formula & space group & system & theory & calculated band gap [eV] \\
\hline
Pb$_{3}$Ti$_{2}$SnO$_{9}$ & #99 & under biaxial strain of +1% in the (100) plane & PBE & 1.53 \\